{"compound": "rutile (TiO2)", "system": "Os_Ti defect, charge 0, spin 1, about D2h symmetry, nucleus: Ti with 6 O at 1.92 to 1.97 Å, 3.59 Å from the atom with the most spin, mean of 4 alike", "method": "r²SCAN on HSE06 geometries", "remark": "not checked against measurements", "⁴⁷Ti QCC [MHz]": -13.3}